Simulation summary

Task: estimate the r²SCAN+rVV10 result for a Fm3̄m CaTe(100)/Cmcm YBO₃(100) stack.
Answer: separation work 0.823 J m-2, minimum distance across the interface d_min 2.43 angstrom and interface dipole potential 1.59 eV

Q: What does r²SCAN+rVV10 give for Ni(001) on PbWO4(101) (scheelite structure) (remark: this method failed a lab check: a work of adhesion's change between two substrates)?
A: The ideal work of separation (W_sep) is 1.02 J m-2, the adhesion energy Wad (capped at twice the metal's surface energy) is 1.02 J m-2 and the wetting angle is 131 degrees.